Q: What does r2SCAN+U give for LiMn2O16P5 (space group Pc)?
A: The volume is 13 Å3/atom.

Q: What does r2SCAN give for Cu6La5 (space group Cmmm) (remark: the magnetic order is undecided)?
A: The maximum magnetic moment on an individual atom is 0.10 Bohr magnetons, the volume magnetization μ_0M is 0.05 T and the magnitude of the spin polarisation P at the Fermi energy is 0.00 %.

Q: What does r2SCAN+rVV10 give for the (10-10) surface of Na2O4Os (space group P-62m)?
A: The surface energy σ is 0.6 J/m^2.

Q: What does diffusion Monte Carlo on cohesion (with LDA's fixed nodes) give for BaS3 (space group P-42_1m)?
A: The DMC cohesive energy is 3.90 eV atom⁻¹.

Q: What does r2SCAN give for AsGe2Mg2P3 (space group C2)?
A: The magnetic moment is 0.0 μ_B/atom.

Task: estimate the r2SCAN result for KTi4N5 (space group R-3m).
Answer: volume 11 Å3/atom

Task: estimate the r2SCAN result for CV2 (space group P-3m1).
Answer: magnetic moment 0.0 μ_B/atom

Task: estimate the r2SCAN result for the (100) surface of Cu3Ta (space group Fm-3m).
Answer: surface energy σ 2.3 J/m^2